DFT results

| Compound | Space group | Theory | Remark | Result |
|---|---|---|---|---|
| orthorhombic Ag2CdSiTe2Se2 | Fmm2 | r2SCAN+rVV10 | - | elastic stiffness C44 13.4 GPa; elastic stiffness C55 18.6 GPa; elastic stiffness C66 8.7 GPa |
| La6AsP5 | C2/m | r2SCAN+rVV10 | - | elastic stiffness C11 137 GPa; elastic stiffness C12 40.7 GPa; elastic stiffness C13 53.1 GPa; elastic stiffness C22 137 GPa; elastic stiffness C23 53.2 GPa; elastic stiffness C33 125 GPa |
| monoclinic WMo | Cm | r2SCAN | - | elastic stiffness C44 126 GPa; elastic stiffness C55 143 GPa; elastic stiffness C66 129 GPa; elastic stiffness C15 19.6 GPa; elastic stiffness C25 1.1 GPa; elastic stiffness C35 -19.2 GPa |
| hexagonal SnNbTe2 | P-6m2 | r2SCAN+rVV10 | - | elastic stiffness C11 95.7 GPa; elastic stiffness C12 26.2 GPa; elastic stiffness C13 23.0 GPa; elastic stiffness C33 146 GPa; elastic stiffness C44 5.4 GPa |
| La2YRhO6 | P21/c | r2SCAN | - | elastic stiffness C46 5.0 GPa |
| monoclinic FeScF5 | P2_1/c | r2SCAN+U | - | elastic stiffness C11 62.1 GPa; elastic stiffness C12 39.7 GPa; elastic stiffness C13 8.9 GPa; elastic stiffness C22 68.2 GPa; elastic stiffness C23 13.4 GPa; elastic stiffness C33 83.6 GPa |
| monoclinic TlCu2IBr2 | P2_1/m | r2SCAN+rVV10 | - | elastic stiffness C46 -0.1 GPa |
| monoclinic Nb3O5 | Cc | r2SCAN | - | elastic stiffness C44 94.7 GPa; elastic stiffness C55 102 GPa; elastic stiffness C66 63.1 GPa; elastic stiffness C15 20.1 GPa; elastic stiffness C25 15.4 GPa; elastic stiffness C35 -29.5 GPa |
| triclinic BaCr2AsO10 | P-1 | r2SCAN | - | elastic stiffness C44 19.0 GPa; elastic stiffness C55 16.4 GPa; elastic stiffness C66 19.6 GPa; elastic stiffness C14 0.3 GPa; elastic stiffness C15 -0.1 GPa; elastic stiffness C16 -1.3 GPa |
| trigonal RhIr2Ga6 | P-3m1 | r2SCAN | - | elastic stiffness C11 187 GPa; elastic stiffness C12 128 GPa; elastic stiffness C13 124 GPa; elastic stiffness C33 191 GPa; elastic stiffness C44 23.2 GPa; elastic stiffness C14 -7.4 GPa |
| orthorhombic ScNbB3 | Cmcm | r2SCAN | - | elastic stiffness C44 216 GPa; elastic stiffness C55 236 GPa; elastic stiffness C66 210 GPa |
| Bi3SnS6 | P21/m | r2SCAN+rVV10 | elastically unstable | elastic stiffness C11 34.5 GPa; elastic stiffness C12 24.1 GPa; elastic stiffness C13 23.0 GPa; elastic stiffness C22 80.3 GPa; elastic stiffness C23 16.0 GPa; elastic stiffness C33 36.7 GPa |
| Cu2CoF6 | Cc | r2SCAN+U | - | elastic stiffness C46 4.8 GPa |
| monoclinic Ti2Ta2C3 | C2/m | r2SCAN | - | elastic stiffness C46 6.5 GPa |
| Ba3Al2Ge2 | Immm | r2SCAN | - | elastic stiffness C44 21.6 GPa; elastic stiffness C55 12.6 GPa; elastic stiffness C66 32.1 GPa |
| trigonal Li2BaMg(PO4)2 | P-3 | r2SCAN | - | elastic stiffness C15 -8.6 GPa |